Calculations on an N atom (in N2; bonded to N, and to Cu of the surface) of reacted N2O (split into N2 (on Cu) and O (on Cu)) on bare Cu(111) (coverage 1.14 per nm²) with PBEsol ΔSCF on r²SCAN+rVV10 geometries (remark: other products may be lower) yield a N 1s binding energy (referenced to the Fermi level, calibrated to one measured line) of 400.60 eV. Calculations on wurtzite ZnO with Si on 2.08% of the cation sites and compensating vacancies on 2.08% of the cation sites (stress-free, one quasi-random Zn46SiO48 cell, single domain) with DFT-LDA (remark: not checked against measurements) yield an elastic constant C11 of 205 GPa, an elastic constant C12 of 126 GPa, an elastic constant C13 of 113 GPa, an elastic constant C33 of 223 GPa and an elastic constant C44 of 37 GPa. Calculations on the reaction Ta(NMe2)5 → Ta(NMe2)4* + NMe2* (Ta(NMe2)5 = pentakis(dimethylamido)tantalum) at a full inhibitor layer of butanethiol (bound by BuSH → C4H9* + S* + ½ H2; 2.7 per nm²) on bare W(110) (1.48 nm² cell, gas at 10 Pa) with transition-state theory on r²SCAN+rVV10 (remark: not checked against measurements; an unconfirmed saddle; the inhibitors move aside, over an unknown barrier; with estimated vibrations) yield an Arrhenius activation energy of the reaction from the adsorbed state at 250 °C of 2.06 eV, a log₁₀ of the Arrhenius prefactor for the surface reaction starting from the adsorbed state, in s⁻¹, at 250 °C of 9.6, a decadic logarithm of the rate coefficient in s⁻¹ for reaction out of the adsorbed state at 250 °C of -10.3 and a log10 of the one-way (forward) rate per site in s⁻¹ at 250 °C, with no reverse reaction of -17.7. Calculations on an interstitial H2O (molecular or as 2 OH) in a-In-Ga-Zn-O with In:Ga:Zn = 2:1:1 (at a site beside a void where it rests at charge 0 as two hydroxyls, with O bonded to Zn at 2.06 Å, In at 2.11 Å, and O bonded to Ga at 1.85 Å, Zn at 2.04 Å, Fermi level at the conduction band minimum, against water vapour) with HSE (remark: a learned potential made the glass; not checked against measurements, and a related check on crystals missed; without dispersion; one site in one model) yield a formation energy in charge state 0 of -1.16 eV.